We ran DFT-HSE06 on a Ga DB (N_3 back-bonds) with added F near the Si3N4/GaN(1-100) interface (within GaN, 0.6 Å from interface no. 1) (remark: one site in one model; the site was built around H, so may be tight; a lower structure may be missing; the passivant also bonds to other atoms; not checked against measurements) and found that its dissociation energy to interstitial F 5.6 Å inside the GaN, Fermi level at the middle of the GaN band gap is 3.16 eV and its binding energy (positive if bound) relative to interstitial F 5.6 Å into the GaN, Fermi level at the CBM of GaN is 3.01 eV.